{"formula": "monoclinic Au₆AgCu₂", "sg": "No. 12", "xc": "r2SCAN", "Re εr at 633 nm wavelength": -9.2, "Im(ε) at 633 nm": 5.4}
{"formula": "hexagonal Ir₆MoV", "sg": "No. 187", "xc": "r2SCAN", "Re εr at 633 nm wavelength": 14, "Im(ε) at 633 nm": 43}